First-principles data

compound	space group	case	functional	remark	result
cubic aluminium	Fm-3m	interstitial N paired with Mo substituting for Al, 4.29 Å pair in a 108-site cell, 1 host atom common to both first shells, N–Al coordination number 4	RPBE on rescaled r2SCAN geometries	not checked against measurements; takes r2SCAN's k-mesh correction, which is too large for this functional; the interaction reaches far, so further shells and periodic images may matter; may not be converged with the k-mesh	binding energy (positive for attraction) 0.153 eV
gas-phase reaction Ir(MeCp)(C2H4)2 + NH3 → Ir(NH2)(C2H4)2 + MeCpH	-	-	transition-state theory on r2SCAN-D4//PBE0-D3(BJ)	not checked against measurements; the saddle lies below the separated products; the barrier from the reactants' complex may be much higher	log10 of the reaction frequency per molecule (s⁻¹) in 100 Pa of co-reactant at 200 °C -13.2; log10 of the reaction frequency per molecule (s⁻¹) in 100 Pa of co-reactant at 300 °C -10.2; log10 of the reaction frequency per molecule (s⁻¹) in 100 Pa of co-reactant at 400 °C -8.4
F-terminated α-Al2O3(0001) (10.2 F/nm²)	-	top Al atom (originally bonded to 3 F and 3 O) carrying 1 Me2amd (the surface has 1 F fewer; Me2amd = N,N'-dimethylacetamidinate), reconstructed surface, 1.37 nm² cell	r2SCAN+rVV10	the starting site has a lower form; the surface has many rebuilt forms, and lower ones may exist	Bader partial charge on the aluminum atom 2.60 e; total Bader charge on the ligands -0.75 e; Al atom outward displacement 0.02 angstrom; shortest Al–surface bond length 1.90 angstrom; remaining surface coordination of the Al atom, ligands excluded 4
Hf0.5Zr0.5O2 (polar orthorhombic, No. 29) doped with La and P on 6.25% and 6.25% of the cation sites respectively	-	fully relaxed Hf14Zr14La2P2O64 supercell, one special quasi-random structure	LDA	not checked against measurements; the polar phase is strongly distorted; a more distorted form of the stress-free polar phase is lower; uncertain, as one strain is very soft	isotropic aggregate bulk modulus, (KV + KR)/2 182 GPa; shear modulus (Voigt–Reuss–Hill average) 66 GPa
second intermediate in the aqueous cleavage of the Si-F bond of Si(OSiH3)3-F (a cluster model of fluorinated SiO2) by water (helped by F⁻)	-	3 further explicit waters, etchant at 1 mol/L, associative path; at this point: adduct	B3LYP-D4/C-PCM	-	d(Si–F) for the bond to the leaving group 1.740 angstrom
fluorine interstitial defect in amorphous In-Ga-Zn oxide of metal composition In:Ga:Zn = 3:1:1	-	fluoride site in the -1 state, F bound to 3 In (2.24, 2.43, 2.49 Å), EF at the CB edge, vs. ½F2	HSE06	a learned potential made the glass; not checked against measurements; one site in one model	energy required to form the defect in charge state -1 -2.91 eV
cyclo[CH2CH2CH2CH2CH] adsorbed on Al-terminated γ-TiAl(110)	-	-	rev-vdW-DF2	this method missed its lab check	reaction energy of formation from gaseous CH4 and gaseous H2 3.84 eV
gas-phase reaction Nb(CH3O)5 → Nb(CH3O)4 + CH3O	-	-	a collision-limit estimate on PBE0-D3(BJ) with Lindemann falloff	not checked against measurements	upper bound on the rate constant as log10(k/s⁻¹), 300 °C, 100 Pa N2 -12.9
methylated amorphous SiO2 (a model of SiOCH), with 2.8 Si-CH3 and 1.4 OH per nm²	-	reaction O-H* + Ru(EtCp)2 → O-Ru(EtCp)* + EtCpH (Ru(EtCp)2 = bis(ethylcyclopentadienyl)ruthenium) at a full inhibitor layer of acetic acid (bound by AcOH + OH* → C2H3O2* + H2O; 0.7 per nm²), 1.45 nm² cell, gas at 10 Pa	transition-state theory on ωB97M-V//r2SCAN+rVV10	not checked against measurements; one patch of a glass that a learned potential made; the slab may have a lower form; with estimated vibrations	activation energy for reaction out of the adsorbed state from the Arrhenius equation at 250 °C 2.62 eV; log k (base 10, k in s⁻¹) for the surface reaction from the adsorbed state at 250 °C -12.0; log10(k_−1/s⁻¹) for the reverse step at 250 °C 7.1; Arrhenius activation energy for desorption of the gaseous product at 250 °C 1.24 eV; lg(k_des/s⁻¹) for gaseous product desorption, T = 250 °C 7.3; log10 of the reaction probability per impingement at T = 250 °C -24.0
aqueous conversion of [RuOF5]⁻ (octahedral, singlet) to [RuOF5]⁻ (octahedral, triplet)	-	-	PBE0-D3(BJ)/SMD//B3LYP-D4 with no outer waters	not checked against measurements; a closed shell was kept, though an open one is lower	Gibbs energy change under standard-state conditions at 25 °C -8.1 kJ mol⁻¹
sublimation Ga2(C7H17N2)2H4(s) → Ga2(C7H17N2)2H4(g) (C7H17N2 has SMILES CN(C)CC(C)(C)C[NH-])	-	P21/c molecular crystal with 2 formula units in the primitive unit cell	PBE0-D4//rev-vdW-DF2	the same calculation in rev-vdW-DF2 missed its lab check on differences between like compounds	ΔE_sub (static, no vibrations) 124.7 kJ mol⁻¹; sublimation enthalpy at 298 K from the static energy with a −2RT correction 119.8 kJ mol⁻¹; D4 contribution to ΔE_sub (static) 137.2 kJ mol⁻¹
surface reaction CCHCHCO_ads → CHCHC_ads + CO_ads over Ni(111)	-	-	rev-vdW-DF2	-	C–C separation in the transition state of the bond undergoing scission 1.81 angstrom; abs(ν_imag) at the TS, rigid slab 393 cm-1; net Bader charge of the adsorbate at the transition state -0.79 e; zero-point energy correction to the forward activation energy -0.05 eV